Calculated properties

Within r2SCAN+rVV10//rev-vdW-DF2, the loss of one H atom from adsorbed CH3CH2OH to the Ru(0001) surface, leaving CH3CH2O* and H*, at a chlorine precoverage of 5.9 atoms per nm² (supercell area of 1.02 nm²) (remark: the same calculation in rev-vdW-DF2 missed its lab check on clean surfaces' barriers; any barrier to entering the layer is left out) is found to have a transition-state energy relative to the gas-phase reactant of -0.10 eV.
Within r2SCAN+rVV10//rev-vdW-DF2, the dissociation of adsorbed CH3CH2I into adsorbed CH2CH2I and H on PF3-precovered Mo(110) (3.6 PF3 per nm²) (supercell area of 1.12 nm²) (remark: the same calculation in rev-vdW-DF2 missed its lab check on clean surfaces' barriers; any barrier to entering the layer is left out; the saddle is mainly another motion than the bond's breaking; further bonds break past the saddle) is found to have a transition-state energy relative to the gas-phase reactant of -1.62 eV.